DFT results

Compound & Space group & System & measured & Method & Remark & ΔEf [eV atom⁻¹] \\
\hline
SnV2S6 & C2/m & spins ferromagnetic & - & rev-vdW-DF2 & - & -0.79 \\
mercuric telluride & P63/mmc & - & HgTe (F-43m): formation enthalpy -7.6 kcal/mol, or -0.165 eV/atom (298 K) & RPA@r2SCAN & doubtful: it includes the strain energy of another functional's geometry & 0.02 \\
Ta2Nb2CN & P3m1 & - & - & PET-OMAD-S (machine-learned potential) & - & -0.78 \\
MgNi2Ga & Fm-3m & - & - & PET-OMat-S (machine-learned potential) & - & -0.33 \\
MgMnO3 & Cmcm & - & - & vdW-DF2 & not the ground state; doubtful: it includes the strain energy of another functional's geometry & -2.33 \\
La4Zn3 & R-3 & - & - & SCAN+rVV10 & doubtful: it includes the strain energy of another functional's geometry & -0.26 \\
CdPbTeO6 & P312 & - & - & DFT-PBEsol & - & -0.97 \\
Ca3ZnO & Pm-3m & - & - & BEEF-vdW & - & -1.27 \\